| Crystal | Space group | Functional | Result |
|---|---|---|---|
| ZnPt₂Rh₆W | P4/mmm, No. 123 | DFT-r2SCAN | formation energy -0.2 eV per atom |
| L21 GaTaNi₂ | - | DFT-PBE | calculated band gap 0.0 eV |